Calculations on Hf₂NbGe (P4/mmm) with DFT-r2SCAN yield an electrical resistivity at 300 K of 36.0 uOhm cm.